Simulation summary

Formula  Symmetry  System  Theory  Remark  Result
bilayer of SnSSe (S-Sn-Se from the bottom) on SnSSe (Se-Sn-S from the bottom) in AcB CaB stacking  -  sites lettered from the bottom, anions in capitals  r2SCAN+rVV10  not checked against measurements  zone-center VBM energy with the top-side vacuum level set to zero -6.371 eV; layer 1 character of the valence-band maximum (bottom layer = 1) 3 %; layer 2 character of the valence-band maximum (bottom layer = 1) 97 %; vacuum-aligned CBM at M (top-side vacuum reference) -5.175 eV; layer 1 contribution to the CBM (layers counted from the bottom) 65 %; layer 2 contribution to the CBM (layers counted from the bottom) 35 %
a-InGaZnO (In:Ga:Zn = 1:4:1)  -  O atom (bonded to 3 Ga at 1.80 to 2.08 Å), defect-free, quenched sample 7  HSE06 on r2SCAN geometries  such values missed their lab check; a learned potential made the glass  ¹⁷O quadrupole coupling constant (C_Q) 4.61 MHz
H<sub>2</sub> on Me-amd-precovered Ru(0001) (3.1 Me-amd/nm²)  -  1.59 nm² cell, Me-amd: N,N'-dimethylacetamidinate  rev-vdW-DF2  an adsorbed state may be short-lived  closest H(ads)–Ru(surf) contact 1.72 Å; H–H bond distance in the adsorbate 0.93 Å
(0001)-oriented wurtzite Al<sub>0.67</sub>Sc<sub>0.33</sub>N between shorted (110)-oriented molybdenum electrodes  -  8 cation planes thick, ordered alloy with zigzag chains of the rarer cation, bcc Mo strained to fit the film, abrupt single-domain model, with 1 N removed and 1 O added for each outermost cation at its top interface, polarized toward the top interface  RPBE on r2SCAN+rVV10 geometries  not checked against measurements  out-of-plane electric field E<sub>z</sub> inside the film (negative if antiparallel to P) 0.2 MV/cm
a single Zr adatom on bare RuAl(110)  -  -  transition-state theory on RPBE with rev-vdW-DF2's prefactor  the same calculation in r2SCAN+rVV10 missed its lab check on barriers  adatom hop rate per path along the easy diffusion direction at 25 °C 2.5e-06 s⁻¹; adatom hop rate per path along the easy diffusion direction at 100 °C 0.013 s⁻¹; adatom hop rate per path along the easy diffusion direction at 250 °C 230 s⁻¹; adatom hop rate per path along the easy diffusion direction at 400 °C 53000 s⁻¹
Ti substituting for Al at the coincidence interface of RuAl(110) with Ti-terminated TiN(111)  -  most stable site, one solute atom per 1.64 nm², matched at 13:21 surface cells, rotated by 11.3°, TiN strained by 1.7% and -1.2%  r2SCAN meta-GGA  an idealized interface, with no sites tried inside the TiN  r<sub>min</sub>(Ti–Ru) measured from the solute 2.58 Å; r<sub>min</sub>(Ti–Al) measured from the solute 2.91 Å; Bader charge of the Ti solute 1.49 e; Voronoi volume of the Ti solute 14.0 Å^3
clean TiN(100) surface  -  adsorbed product of the step SiMe3(NHSiMe3) → SiMe3* + NHSiMe3*, coverage 0.86 per nm²  r2SCAN on r2SCAN+rVV10 geometries  the program warned about the relaxation's electronic state; the product may have lower forms  work function (WF) of the surface with the adsorbed species 2.65 eV
o-hafnium oxide  No. 29  complex of a missing O atom and Si at the Hf position (V<sub>O</sub>–Si<sub>Hf</sub>), charge +2, at a 3-fold site of O, C1 symmetry, local vibrational mode: the 2nd highest of 2, mainly a stretch of O-Si  r2SCAN meta-GGA  the structure may be metastable in r2SCAN; may lie within the host's longitudinal optical band  fractional contribution to the kinetic energy of the mode from one oxygen atom located 1.67 Å from the defect silicon 0.37; KE(defect Si)/KE(mode) 0.31; fractional contribution to the kinetic energy of the mode from one oxygen atom located 1.69 Å from the defect silicon 0.05; fractional contribution to the kinetic energy of the mode from one oxygen atom located 1.70 Å from the defect silicon 0.03
OSG (SiCOH) with one methyl group per three Si atoms (modeled as Si<sub>30</sub>C<sub>10</sub>O<sub>55</sub>H<sub>30</sub>)  -  reaction Si-CH3 + CH3OH → Si-OCH3 + CH4 of one molecule with one Si-CH3 bond, at one 1.84 Å bond picked as typical, with the attacked Si bonded to 3 O and 1 C, and the leaving C to 3 H and 1 Si at angles of 109°, 111° and 112° to the bond  r2SCAN on r2SCAN+rVV10 geometries  the same calculation in r2SCAN+rVV10 missed its lab check on reaction energies; the glass is a bond-switching model  reaction energy ΔE (from the isolated molecule and bare glass, byproduct released as gas, negative if favorable) -1.21 eV
one Ca adatom on free-standing monolayer h-BN with a four-atom hole (one N and its three neighbours) whose 6 rim atoms each carry one H  -  at the transition state for passing through  r2SCAN+rVV10  -  distance from the sheet's mid-plane 0.01 Å; Q<sub>B</sub>(Ca) 0.64 e; Hirshfeld spin population of Ca, N↑ − N↓ 0.04 Bohr magnetons; total magnetic moment 0.0 Bohr magnetons; shortest calcium–hydrogen distance 2.29 Å; shortest calcium–nitrogen distance 2.43 Å
Cu_Ni substitutional defect at the NiAl(110)/Ru(0001) coincidence-lattice interface  -  one solute atom per 0.93 nm², matched at 8:15 surface cells, rotated by 30°, Ru strained by -0.2% and -2.2%  r2SCAN meta-GGA  this method missed its lab check; an idealized interface, with no sites tried inside the Ru; the conductor would break within itself first  Rice-Wang embrittlement energy per solute atom, signed negative for embrittlers and positive for cohesion enhancers, solute ending up on the NiAl fracture surface -0.02 eV; areal change in work of separation caused by the solute (negative if embrittling), solute on the NiAl fracture surface 0.00 J/m^2
amorphous Ga-Zn-O with Ga:Zn = 1:1  -  Ga atom (bonded to 4 O at 1.79 to 1.86 Å), defect-free, quenched sample 6  HSE06 on r2SCAN geometries  such values missed their lab check; a learned potential made the glass  ⁷¹Ga QCC (C_Q) -11.9 MHz
atomic N adsorbed on α-cristobalite SiO2(101) with 4.9 OCH3 per nm²  -  coverage 0.61 per nm², reacted: NH2 (with H2 from the surface, on C)  RPBE-D3//r2SCAN+rVV10  not checked against measurements; other products may be lower  reactive adsorption energy relative to the gas-phase molecule (negative = exothermic) -3.42 eV
gas-phase ligand exchange TaH3Cp2 + SiH2Cl2 → TaH2Cp2Cl + SiH3Cl  -  -  ωB97X-D3(BJ)  -  new Ta–Cl bond length in the first product 2.49 Å; MBO of the newly formed Ta–Cl bond in product 1 0.84; Ta Hirshfeld charge (first product) 0.35 e; Si–H internuclear separation for the new bond in the second-listed product 1.48 Å; Mayer bond order (MBO) of the newly formed Si–H bond in the second product 0.95; q<sub>Hirshfeld</sub>(Si) in product 2 0.34 e
otherwise clean InP(111)A 2×2 surface  -  reaction AsH3(g) + CH3* → AsH2* + CH4(g) (exchange with a surface group; the molecule's H atom bonds to the surface group's C atom, and the rest of the molecule stays on the surface) at a surface In atom, a neighbouring P bears H, 1.80 nm² cell  transition-state theory on HSE06-D3(BJ)//r2SCAN+rVV10  not checked against measurements  log10 of the rate in s⁻¹ per unoccupied site for gas-phase reactant at 1 Torr crossing the barrier at 400 °C -0.3; log10 of the rate in s⁻¹ per unoccupied site for gas-phase reactant at 1 Torr crossing the barrier at 550 °C 0.2; log10 of the rate in s⁻¹ per unoccupied site for gas-phase reactant at 1 Torr crossing the barrier at 700 °C 0.5; log10 of the rate constant in s⁻¹ from the adsorbed state at 400 °C 5.5; log10 of the rate constant in s⁻¹ from the adsorbed state at 550 °C 6.6; log10 of the rate constant in s⁻¹ from the adsorbed state at 700 °C 7.3
3-atom Al cluster on bare C54-TiSi<sub>2</sub>(001)  -  lowest flat-lying form  r2SCAN+rVV10  the thin slab distorts; the surface is metastable, as it has a lower form  minimum intra-cluster Al-Al bond length 2.57 Å; distance to the nearest surface Si atom 2.44 Å; Bader net charge on the supported cluster (positive = electron-deficient) 1.87 e; cluster net spin magnetic moment from Hirshfeld analysis 0.0 Bohr magnetons; cluster–substrate binding energy excluding the relaxation of the detached cluster (positive = bound) 7.87 eV
Ga3AlP4  P-43m  Au on Ga's site, an ordered alloy, in the growth that favours it most, with chemical potentials relative to the elements of 0 eV for Au and -0.74 eV for Ga  r2SCAN with HSE06 band edges  not checked against measurements  charge-state +1 formation energy (E<sub>F</sub> at the VB maximum) 1.73 eV; charge-state 0 formation energy (E<sub>F</sub> at the VB maximum) 1.90 eV; charge-state -1 formation energy (E<sub>F</sub> at the VB maximum) 2.66 eV; charge-state -2 formation energy (E<sub>F</sub> at the VB maximum) 3.93 eV; midgap formation energy 1.52 eV
dimerized silicon (100)-(2×1) with one Si–H bond per dimer atom  -  reaction Si-H* + SiH2Me2 → Si-SiHMe2* + H2 (ligand exchange on a hydrogen-ended surface), 1.18 nm² cell  r2SCAN+rVV10  -  outward dipole change Δμ per cell (TS − initial surface) 0.54 e Å; net change over the step in the simulation cell's out-of-plane dipole (positive outwards, initial surface to final surface, any gas-phase product removed) 0.19 e Å
Ge vacancy near the interface between SiO<sub>2</sub> and relaxed Si<sub>0.25</sub>Ge<sub>0.75</sub>(001)  -  4.7 Å into the Si0.25Ge0.75 from interface 2, at a site bonded to 3 Ge + 1 Si  HSE06 hybrid DFT  one site in one model; one charge is only metastable; includes a wider rearrangement of the stack; not converged with the cell's size; a broken-symmetry spin state; this method missed its lab check  -2/-3 trap level above the Si<sub>0.25</sub>Ge<sub>0.75</sub> valence band edge 0.88 eV; (-2/-3) charge transition level below the CBM of Si<sub>0.25</sub>Ge<sub>0.75</sub> -0.05 eV; defect level (-2/-3) above E<sub>V</sub> of a-SiO<sub>2</sub> 5.25 eV; depth of the (-2/-3) defect level below the conduction band edge of amorphous SiO<sub>2</sub> 2.22 eV
zinc-blende ZnSe  F-43m  vacancy of Zn, net spin 0 μB at charge 0 and 1 μB at charge -1, in a metastable form at charge -1  HISS  one vibration describes it poorly; such values missed their lab check  effective mode energy in charge state 0, one-dimensional 0/-1 configuration coordinate 28 meV; S (q = -1, from the q = 0 geometry) 100; effective mode energy in charge state -1, one-dimensional 0/-1 configuration coordinate 21 meV
hydroxylated hexagonal La2O3(0001), with 10.0 OH per nm²  -  C atom (in C4H10AlO; bonded to 3 H and C; one of 2 alike) of the adsorbed product of the step O-H* + AlMe2(OiPr) → O-AlMe(OiPr)* + CH4, coverage 0.83 per nm²  r2SCAN on r2SCAN+rVV10 geometries  one of several forms of this termination; the surface is metastable, as it has a lower form; the product may have lower forms; a little less sure, as it converged slowly  C Bader charge (core-hole state, incl. hole charge) -1.10 e; adsorbate Bader electron gain in the core-hole state (overstates charge transfer) 0.08
ordered Hf<sub>0.5</sub>Zr<sub>0.5</sub>O<sub>2</sub>  No. 65  Au interstitial (Au<sub>i</sub>)  r2SCAN meta-GGA  -  nearest-neighbour Au–O distance, charge state +5 1.98 Å; nearest-neighbour Au–O distance, charge state -1 2.37 Å
a shorted capacitor of polar (Pca21) HfO2 (001) between Ta-ended TaN(111) electrodes  -  8 cation planes thick, rock-salt TaN strained to fit the film, abrupt single-domain model, polarization counted from cubic fluorite  r2SCAN+rVV10  not checked against measurements; an electrode reconstructed  out-of-plane electric field E<sub>z</sub> inside the film (negative if antiparallel to P) 4.8 MV/cm
a-In<sub>2</sub>O<sub>3</sub>  -  O atom (bonded to 4 In at 2.06 to 2.33 Å), defect-free, quenched sample 6  HSE06 on r2SCAN geometries  such values missed their lab check; a learned potential made the glass  ¹⁷O quadrupole coupling constant (C_Q) -2.59 MHz
one Si atom on free-standing graphene with a trivacancy  -  at the transition state for passing through  r2SCAN+rVV10  bonds of the sheet break open; the top is no saddle, but the path's highest minimum  distance from the midplane of the sheet 0.10 Å; Bader effective charge of Si 2.46 e; magnetic moment in the PAW sphere of Si 0.00 Bohr magnetons; distance from the guest Si to the nearest C atom in the sheet 1.73 Å; max. atomic displacement (sheet) 0.49 Å; sheet distortion energy ΔE<sub>dist</sub> 1.81 eV
iridium oxide (IrO<sub>2</sub>)  No. 136  Mg interstitial (Mg<sub>i</sub>)  PBEsol on r2SCAN geometries  not checked against measurements  Mg defect formation energy (reference: elemental bulk Mg) -0.18 eV
O-doped 4H-SiC (P6₃mc, 3.0×10²¹ cm⁻³, 6.25% of C sites substituted)  -  periodic array of neutral dopants, site beside 4 Si (hexagonal), at the undoped r2SCAN lattice, site symmetry m, no spin-orbit coupling  LAK on r2SCAN geometries  not checked against measurements  computed forbidden energy gap of the dopant-free host 3.008 eV
pristine GaSb(110)  -  etch step *GaCl + HCl(g) → *GaCl-Cl + H (on 1 Sb) (HCl splitting its H-Cl bond; once the site has reacted with 1 HCl), 1.58 nm² cell  HSE06-D3(BJ)//r2SCAN+rVV10  not checked against measurements  initial-state adsorption energy E<sub>ad</sub> (negative for binding) -0.67 eV
H-covered Ge(001)-2×1  -  reaction SnCl4(g) + H* → SnCl3* + HCl(g) (exchange with a surface group; the two bonds swap partners) at a surface Sn atom next to Ge, 2.56 nm² cell  r2SCAN+rVV10  not checked against measurements  barrier height referenced to the adsorbed state 1.14 eV; transition-state energy relative to the separated reactants 0.70 eV; reverse reaction barrier relative to the adsorbed product state 1.56 eV; effective energy barrier including the desorption step (largest climb from any state to any later state) 1.14 eV
Ni2Si  Pnma  K migration by the vacancy mechanism, on Ni's site, paired with a vacancy of Ni, axes b < a < c, rich limits set by the pure elements or spontaneous vacancies, ignoring other compounds  PBEsol on r2SCAN geometries  the same calculation in r2SCAN missed its lab check; an upper bound; diffusion in real samples may be far faster  activation energy for diffusion including vacancy formation in the nickel-rich limit 2.33 eV; activation energy for diffusion including vacancy formation in the silicon-rich limit 1.40 eV
amorphous SnO2  -  one H2 molecule, at one cell's lowest site, centred 2.42 Å from the nearest atom of the undisturbed glass, closest contact H to O 2.08 Å  PBE0-D3(BJ) on r2SCAN+rVV10 geometries  not checked against measurements; a learned potential made the glass; for the intact gas, which may also react with the glass  solution energy (relative to the free gas, negative if bound) 0.09 eV
single Hf atom adsorbed at an A-type, square-microfaceted step of Pt(111)  -  -  transition-state theory on RPBE with PBEsol's prefactor  the same calculation in r2SCAN+rVV10 missed its lab check on barriers; the adatom is metastable, as it's lower once it enters or rearranges the surface  terrace diffusion hop rate per path at 25 °C 1.1e+10 s⁻¹; terrace diffusion hop rate per path at 100 °C 3.1e+10 s⁻¹; terrace diffusion hop rate per path at 250 °C 1.1e+11 s⁻¹